First-principles data

1. LuZrBi2 (R-3m), (10-14) surface: r2SCAN meta-GGA surface energy σ 0.51 J m⁻²
2. trigonal Ag4Li5Sb3(10-14) surface (P3m1, No. 156): r2SCAN meta-GGA surface energy σ 0.50 J m⁻²
3. orthorhombic Ag3Mn(0 2 1) surface (Cmmm, No. 65): r2SCAN meta-GGA surface energy σ 1.11 J m⁻²
4. cubic NF3(1 1 0) surface (I-43m, No. 217): r²SCAN+rVV10 surface energy σ 0.08 J m⁻²
5. rhombohedral LiAsP2S6(0001) surface (R3, No. 146): r2SCAN meta-GGA surface energy σ 0.03 J m⁻²
6. cubic Pt6PbNaO8(2 2 1) surface (Pm-3, No. 200): DFT (PBEsol) surface energy σ 1.23 J m⁻²
7. tetragonal Ti3HfPb4O12(3 1 0) surface (I4mm, No. 107): r2SCAN meta-GGA surface energy σ 0.95 J m⁻²
8. tetragonal Pb5In4Ca(1 1 3) surface (P4/mmm, No. 123): r2SCAN meta-GGA surface energy σ 0.40 J m⁻²
9. Y2CS (P63/mmc), (10-10) surface: r2SCAN meta-GGA surface energy σ 1.13 J m⁻²
10. rhombohedral Bi2MgK4(0001) surface (R-3m, No. 166): r2SCAN meta-GGA surface energy σ 0.14 J m⁻²
11. rhombohedral SnPdMg(01-15) surface (R-3m, No. 166): r2SCAN meta-GGA surface energy σ 1.02 J m⁻²
12. Ra2ZrTiO6 (Fm-3m), (211) surface: r2SCAN meta-GGA surface energy σ 1.03 J m⁻²
13. Rb2TiIr2WO12 (Cm), (11-2) surface: r2SCAN meta-GGA (remark: perhaps lowered by a distortion) surface energy σ 0.79 J m⁻²
14. tetragonal Ti2La3Ge4N11(1 1 1) surface (P4_2bc, No. 106): r2SCAN meta-GGA (remark: may be polar) surface energy σ 1.65 J m⁻²
15. orthorhombic GaBeBO4(1 1 0) surface (I2_12_12_1, No. 24): r2SCAN meta-GGA surface energy σ 0.67 J m⁻²
16. monoclinic SrBaPH(1 0 2) surface (P2_1/c, No. 14): r²SCAN+rVV10 surface energy σ 0.58 J m⁻²